Computed values

- Ag2Cd2LaP4Sc (#156), 2 + 2 superlattice: HSE06 hybrid DFT volume 20.9 Å³ per atom
- gallium monoselenide, 2D sheet, two layers, turned 180°, Se over a deeper Se: rev-vdW-DF2 electron affinity 4.43 eV